DFT results

formula & symmetry & method & RPBE molecular adsorption energy of H2O [eV] \\
\hline
(0001) trigonal Ir28Zn28B surface & P3, No. 143 & RPBE & -0.49 \\
(0001) trigonal Ta8Pt2C7 surface & P-3m1, No. 164 & RPBE & -0.08 \\
(0001) hexagonal CoRu3 surface & P6_3/mmc, No. 194 & RPBE & -0.17 \\